Simulation summary

## adsorbate-free Cu(111), surface Cu atom (bonded to 9 Cu, and to N of the adsorbate; 0.3 Å above the adsorbate-free surface's top heavy atom; one of 2 alike) beside intact adsorbed Ti(NMe2)4, 0.67 nm⁻² coverage
r2SCAN+rVV10 results
shortest bond length Cu-Cu: 2.54 Å
longest bond length Cu-Cu: 2.70 Å
bond length Cu-N (to the adsorbate): 2.14 Å